According to r²SCAN, the 197Au Mössbauer spectrum of Y3MgAgAu2Al2 (space group Amm2) has a quadrupole splitting (QS) at the Au site of 2.56 mm/s, a Vzz at the Au nucleus of 23.9 ×10²¹ V/m² and an asymmetry parameter of the electric field gradient at Au of 0.27.
At the r²SCAN level, the 193Ir nuclear gamma resonance (NGR) spectrum of orthorhombic Y5IrPd2 (space group Pbam) shows a quadrupole splitting (QS) at the Ir site of -3.97 mm/s, a Vzz at the Ir nucleus of -25.6 ×10²¹ V/m² and an asymmetry parameter of the electric field gradient at Ir of 0.18.
According to r²SCAN+rVV10, the 197Au nuclear gamma resonance (NGR) spectrum of monoclinic Tl2Au2P2Se6 (space group C2/m) has a quadrupole splitting (QS) at the Au site of -4.76 mm/s, a Vzz at the Au nucleus of -44.7 ×10²¹ V/m² and an asymmetry parameter of the electric field gradient at Au of 0.19.
According to r²SCAN+rVV10, the 193Ir Mössbauer spectrum of Ba4IrSe (space group C2/m) has a quadrupole splitting (QS) at the Ir site of 1.91 mm/s, a Vzz at the Ir nucleus of 12.2 ×10²¹ V/m² and an asymmetry parameter of the electric field gradient at Ir of 0.31.
According to r²SCAN, the 193Ir nuclear gamma resonance (NGR) spectrum of trigonal Ir2Al2Si (space group P-3m1) has a quadrupole splitting (QS) at the Ir site of -0.95 mm/s, a Vzz at the Ir nucleus of -6.15 ×10²¹ V/m² and an asymmetry parameter of the electric field gradient at Ir of 0.00.
At the r²SCAN level, the 197Au nuclear gamma resonance (NGR) spectrum of orthorhombic Hf2AuB2 (space group Cmmm) shows a quadrupole splitting (QS) at the Au site of -0.59 mm/s, a Vzz at the Au nucleus of -5.57 ×10²¹ V/m² and an asymmetry parameter of the electric field gradient at Au of 0.02.
According to r²SCAN, the 193Ir Mössbauer spectrum of SrYIrO6 (space group P-31c) has a quadrupole splitting (QS) at the Ir site of 1.57 mm/s, a Vzz at the Ir nucleus of 10.2 ×10²¹ V/m² and an asymmetry parameter of the electric field gradient at Ir of 0.00.
At the r²SCAN+rVV10 level, the 197Au nuclear gamma resonance (NGR) spectrum of orthorhombic BaAu2AsSe4 (space group I222) shows a quadrupole splitting (QS) at the Au site of -4.03 mm/s, a Vzz at the Au nucleus of -38.0 ×10²¹ V/m² and an asymmetry parameter of the electric field gradient at Au of 0.08.
According to r²SCAN, the 193Ir nuclear gamma resonance (NGR) spectrum of rhombohedral Ca2Ir3Zn (space group R-3m) has a quadrupole splitting (QS) at the Ir site of -4.23 mm/s, a Vzz at the Ir nucleus of -25.9 ×10²¹ V/m² and an asymmetry parameter of the electric field gradient at Ir of 0.60.
According to r²SCAN, the 193Ir Mössbauer spectrum of BaIr2In3 (space group Cmcm) has a quadrupole splitting (QS) at the Ir site of -2.83 mm/s, a Vzz at the Ir nucleus of -18.4 ×10²¹ V/m² and an asymmetry parameter of the electric field gradient at Ir of 0.06.
At the r²SCAN level, the 197Au Mössbauer spectrum of Y2Pt4AuGa3 (space group P-4m2) shows a quadrupole splitting (QS) at the Au site of -1.76 mm/s, a Vzz at the Au nucleus of -16.6 ×10²¹ V/m² and an asymmetry parameter of the electric field gradient at Au of 0.00.
At the r²SCAN level, the 193Ir nuclear gamma resonance (NGR) spectrum of monoclinic Ti4IrIn (space group C2/m) shows a quadrupole splitting (QS) at the Ir site of -2.64 mm/s, a Vzz at the Ir nucleus of -16.7 ×10²¹ V/m² and an asymmetry parameter of the electric field gradient at Ir of 0.38.
At the r²SCAN level, the 197Au nuclear gamma resonance (NGR) spectrum of orthorhombic Cr2Pd6Au (space group Fmmm) shows a quadrupole splitting (QS) at the Au site of -0.94 mm/s, a Vzz at the Au nucleus of -8.81 ×10²¹ V/m² and an asymmetry parameter of the electric field gradient at Au of 0.11.
According to r²SCAN+rVV10, the 197Au nuclear gamma resonance (NGR) spectrum of monoclinic AuRhBr4 (space group C2/c) has a quadrupole splitting (QS) at the Au site of -3.88 mm/s, a Vzz at the Au nucleus of -36.6 ×10²¹ V/m² and an asymmetry parameter of the electric field gradient at Au of 0.04.
According to r²SCAN, the 193Ir Mössbauer spectrum of Hf2Ir3Al (space group P63/mmc) has a quadrupole splitting (QS) at the Ir site of -3.97 mm/s, a Vzz at the Ir nucleus of -24.6 ×10²¹ V/m² and an asymmetry parameter of the electric field gradient at Ir of 0.53.
According to r²SCAN, the 193Ir nuclear gamma resonance (NGR) spectrum of orthorhombic Fe5Co6Ir (space group Cmmm) has a quadrupole splitting (QS) at the Ir site of 0.42 mm/s, a Vzz at the Ir nucleus of 2.70 ×10²¹ V/m² and an asymmetry parameter of the electric field gradient at Ir of 0.16.
According to r²SCAN, the 193Ir nuclear gamma resonance (NGR) spectrum of hexagonal Mg2IrGa (space group P6_3/mmc) has a quadrupole splitting (QS) at the Ir site of -0.55 mm/s, a Vzz at the Ir nucleus of -3.56 ×10²¹ V/m² and an asymmetry parameter of the electric field gradient at Ir of 0.00.
At the r²SCAN level, the 193Ir nuclear gamma resonance (NGR) spectrum of orthorhombic SrIrIn (space group Pnma) shows a quadrupole splitting (QS) at the Ir site of 1.89 mm/s, a Vzz at the Ir nucleus of 10.8 ×10²¹ V/m² and an asymmetry parameter of the electric field gradient at Ir of 0.92.
According to r²SCAN, the 197Au Mössbauer spectrum of AuScSnSeS2 (space group Cmcm) has a quadrupole splitting (QS) at the Au site of -4.36 mm/s, a Vzz at the Au nucleus of -41.1 ×10²¹ V/m² and an asymmetry parameter of the electric field gradient at Au of 0.04.
At the r²SCAN level, the 197Au nuclear gamma resonance (NGR) spectrum of monoclinic Ca2PtAu (space group P2_1/m) shows a quadrupole splitting (QS) at the Au site of 1.84 mm/s, a Vzz at the Au nucleus of 15.9 ×10²¹ V/m² and an asymmetry parameter of the electric field gradient at Au of 0.75.
At the r²SCAN level, the 193Ir nuclear gamma resonance (NGR) spectrum of tetragonal La2Rh3IrSi4 (space group P-4m2) shows a quadrupole splitting (QS) at the Ir site of 1.10 mm/s, a Vzz at the Ir nucleus of 7.13 ×10²¹ V/m² and an asymmetry parameter of the electric field gradient at Ir of 0.00.
At the r²SCAN level, the 193Ir nuclear gamma resonance (NGR) spectrum of cubic TiRhIr6 (space group Fm-3m) shows a quadrupole splitting (QS) at the Ir site of 1.24 mm/s, a Vzz at the Ir nucleus of 8.02 ×10²¹ V/m² and an asymmetry parameter of the electric field gradient at Ir of 0.15.
According to r²SCAN, the 197Au nuclear gamma resonance (NGR) spectrum of monoclinic TiPd2CuAu (space group P2_1/m) has a quadrupole splitting (QS) at the Au site of 0.72 mm/s, a Vzz at the Au nucleus of 6.32 ×10²¹ V/m² and an asymmetry parameter of the electric field gradient at Au of 0.69.
According to r²SCAN, the 193Ir Mössbauer spectrum of Mg2Ir2AgZn5 (space group P4/mbm) has a quadrupole splitting (QS) at the Ir site of -1.68 mm/s, a Vzz at the Ir nucleus of -10.7 ×10²¹ V/m² and an asymmetry parameter of the electric field gradient at Ir of 0.37.
At the r²SCAN level, the 193Ir nuclear gamma resonance (NGR) spectrum of hexagonal VIrSi (space group P-6m2) shows a quadrupole splitting (QS) at the Ir site of 2.05 mm/s, a Vzz at the Ir nucleus of 13.3 ×10²¹ V/m² and an asymmetry parameter of the electric field gradient at Ir of 0.00.
According to r²SCAN, the 193Ir nuclear gamma resonance (NGR) spectrum of rhombohedral BaLa2Ir (space group R-3m) has a quadrupole splitting (QS) at the Ir site of -0.74 mm/s, a Vzz at the Ir nucleus of -4.80 ×10²¹ V/m² and an asymmetry parameter of the electric field gradient at Ir of 0.00.
According to r²SCAN, the 193Ir nuclear gamma resonance (NGR) spectrum of tetragonal Mn2IrGe (space group P4/mmm) has a quadrupole splitting (QS) at the Ir site of -4.23 mm/s, a Vzz at the Ir nucleus of -26.9 ×10²¹ V/m² and an asymmetry parameter of the electric field gradient at Ir of 0.34.
At the r²SCAN level, the 197Au Mössbauer spectrum of AgAuSn4 (space group I-4m2) shows a quadrupole splitting (QS) at the Au site of -0.78 mm/s, a Vzz at the Au nucleus of -7.37 ×10²¹ V/m² and an asymmetry parameter of the electric field gradient at Au of 0.00.
According to r²SCAN, the 193Ir Mössbauer spectrum of IrPd2Pt3 (space group C2/m) has a quadrupole splitting (QS) at the Ir site of -0.45 mm/s, a Vzz at the Ir nucleus of -2.91 ×10²¹ V/m² and an asymmetry parameter of the electric field gradient at Ir of 0.04.
At the r²SCAN level, the 197Au nuclear gamma resonance (NGR) spectrum of hexagonal LaPd2Au3 (space group P6/mmm) shows a quadrupole splitting (QS) at the Au site of -2.82 mm/s, a Vzz at the Au nucleus of -23.4 ×10²¹ V/m² and an asymmetry parameter of the electric field gradient at Au of 0.94.
At the r²SCAN level, the 197Au nuclear gamma resonance (NGR) spectrum of orthorhombic CaAuZn2Ga (space group Imm2) shows a quadrupole splitting (QS) at the Au site of -1.21 mm/s, a Vzz at the Au nucleus of -10.5 ×10²¹ V/m² and an asymmetry parameter of the electric field gradient at Au of 0.71.
According to r²SCAN+rVV10, the 197Au nuclear gamma resonance (NGR) spectrum of monoclinic AuSbBr4 (space group C2/c) has a quadrupole splitting (QS) at the Au site of -3.91 mm/s, a Vzz at the Au nucleus of -36.9 ×10²¹ V/m² and an asymmetry parameter of the electric field gradient at Au of 0.04.